* Ni15MnO16 (Immm): r2SCAN+U shear modulus 105 GPa, Young's modulus 269 GPa